Computed values

Task: estimate the PBEsol on r2SCAN+rVV10 geometries result for Sn dopant on the Zn sublattice at the (21-30)-plane 180° domain wall in wurtzite ZnO (an IDB* with a kink every 2½ cells, whose step moves those kinks, charge +2, one defect per 89 Å² of wall) (remark: not checked against measurements; uncorrected for its images' field, which can attract the wall).
Answer: easier-direction activation barrier for a domain-wall step across the defect 0.143 eV, barrier to the wall stepping through the defect in the less favourable direction 0.146 eV, overall energy barrier for the domain wall to pass the defect, easier direction 0.780 eV and ΔE_barrier for the DW to pass the defect, overall, harder direction 0.782 eV

Task: estimate the DD-PBE0 on HSE06 geometries result for Ga substituting for Si neighboring a Si-on-C antisite defect in 4H-SiC (space group No. 186) (4H polytype, charge 0, spin 1/2, on the hexagonal site of Si and the quasi-cubic site of C, about Cs symmetry, nucleus: C with 4 Si at 1.86 to 1.89 Å, 6.19 Å from the atom with the most spin, mean of 2 alike).
Answer: ¹³C isotropic hyperfine parameter a_iso 6.08 MHz, anisotropic ¹³C HFC A_aniso (A∥ = A_iso + 2A_aniso) 3.30 MHz and Voronoi spin population of the atom 0.028 electrons

Task: estimate the ωB97X-D3(BJ) result for gas-phase ligand exchange between ZrF₄ and SiH₂I₂ to form ZrF₃I and SiH₂FI.
Answer: entropy of activation at 298 K with respect to the free reactants (singlet channel, 1 bar standard state) -160.6 J/(mol K) and ΔZPVE from the separated reactants to the singlet TS 3.6 kJ/mol

Q: What does harmonic transition-state theory on RPBE//rev-vdW-DF2 give for the reaction CH2CHCH2* + O* → CH2CHCH* + OH* on Rh(100)?
A: The log10 of the forward rate coefficient in s⁻¹ per surface site at 200 °C, for unit coverages of the reactants is 1.8, the log10 of the forward rate coefficient in s⁻¹ per surface site at 300 °C, for unit coverages of the reactants is 3.6, the log10 of the forward rate coefficient in s⁻¹ per surface site at 400 °C, for unit coverages of the reactants is 4.8 and the log₁₀(k_−1/s⁻¹), reverse step, per site with θ = 1 for each reacting adsorbate, T = 300 °C is 2.9.

Q: What does HISS give for a substitutional O impurity in diamond (C) (net spin 1 μB at charge +1 and 0 μB at charge 0) (remark: the spin is unsure; may be a broken-symmetry spin state; this method missed its lab check)?
A: The (+/0) charge transition level above the VBM is 2.37 eV and the (+/0) charge transition level below the CBM is 3.65 eV.

Task: estimate the r2SCAN+rVV10 result for the reaction HCl(g) → Cl* + H* (dissociative adsorption; Cl goes to the In adatom and H to the In rest atom) at an adatom and the nearest rest atom (bare In and bare In) on 2×2 In adatom structure of clean InN(0001) (1.30 nm² cell) (remark: this method missed its lab check on barriers; a barrierless path may exist; its electronic state is in doubt; the path was followed in a higher electronic state).
Answer: activation energy of the reverse reaction 1.70 eV

Q: What does PBEsol ΔSCF on r2SCAN+rVV10 geometries give for a C atom (in C11H10Co2O5; bonded to O and Co; C-O 1.14 Å, C-Co 1.72 Å) of the adsorbed product of the step CCTBA → CO* + C11H10Co2O5* (CCTBA dissociates at its Co-C bond) on clean Pt(111) surface (coverage 0.94 per nm²) (remark: its lab check passed, but had no case like this; the program warned about the relaxation's electronic state; the product may have lower forms)?
A: The E_B(C 1s) (E_F = 0, calibrated to one experimental line) is 286.18 eV.

Q: What does r2SCAN ΔSCF on HSE06 geometries give for an Al atom (bonded to 4 O at 1.77 to 2.01 Å and 1 N at 2.01 Å; bonded to the added N; 0.1 Å into the amorphous InGa3Zn2O8 from the interface) at N on O's site with added H (charge 0; 1.0 Å into the amorphous InGa3Zn2O8 from the interface) in a stack of a-Al₂O₃-coated a-InGa₃Zn₂O₈ (remark: atoms' shifts narrowly missed their lab check; one small model of the interface; the frozen core made Al's shifts 12% off in test molecules)?
A: The ΔBE (Al 2p, same atom, with defect minus without) is -0.10 eV.